* mono-H-terminated Si(111), one H per top-layer Si, etch step (*Si)SiF3 → *SiF + SiF2(g) (SiF2 leaving; once the site has reacted with 2 HF), surface area of 1.15 nm² per cell: RPBE//r2SCAN+rVV10 (remark: r2SCAN+rVV10 missed its lab check on barriers) Ea 2.12 eV, reverse activation energy from the adsorbed products 0.73 eV
* methylated amorphous SiO2 as a model for SiOCH, with 2.8 Si–CH3 nm⁻² and 1.4 OH nm⁻², reaction CH3O3S* + H* → MeSO3H at a full inhibitor layer of methanesulfonic acid (bound by MeSO3H + OH* → CH3SO3* + H2O; 0.7 per nm²), A = 1.45 nm² per cell: ωB97M-V//r2SCAN+rVV10 (remark: r2SCAN+rVV10 missed its lab check on layers' densities and losses; a lower path may exist; one patch of a glass that a learned potential made; the products lie above the transition state; the saddle may be that of another motion; the slab may have a lower form) Ea 1.06 eV